formula & method & VRH Poisson's ratio & polycrystalline longitudinal elastic wave velocity v$_l$ [km/s] & polycrystalline shear wave velocity [km/s] & θ$_D$ from the mean sound velocity [K] \\
\hline
B1 MgSe & DFT-PBEsol & 0.223 & 5.425 & 3.240 & 391.9 \\